crystal	functional	energy of the lowest plasmon for the best-conducting or the mean polarisation [eV]
Heusler Pd₂ZrAl	r2SCAN, for the best-conducting or the mean polarisation	14.91